First-principles data

DFT-PBEsol run on rhombohedral Ge4SSeTe2 (R-3m) finished: C44 = 67.93 GPa, Hill-averaged Poisson ratio = 0.201, aggregate compressional wave velocity VP = 4.547 km/s, vt (polycrystal) = 2.783 km/s, Debye temperature ΘD from the average sound velocity = 322.2 K